Simulation summary

According to r²SCAN+SOC, trigonal GeSiC [P3m1, trigonal] (uniaxially strained by -2% along [0001]) has a volume of 13.9 Å³ per atom.
At the r2SCAN meta-GGA level, hexagonal GaZr2 [P6_3/mmc, hexagonal] shows an electronic density of states near the Fermi level (within about 0.2 eV) of 0.886 states/eV per atom, a free-carrier plasma energy averaged over all directions of 4.139 eV, a ħω_p,ab of 3.340 eV, a bare c-axis plasma frequency ωp,c of 5.393 eV, an orientationally averaged ρλ figure of merit of 11.58 10⁻¹⁶ Ω m² and a resistivity–mean free path product in the basal plane of 17.08 10⁻¹⁶ Ω m².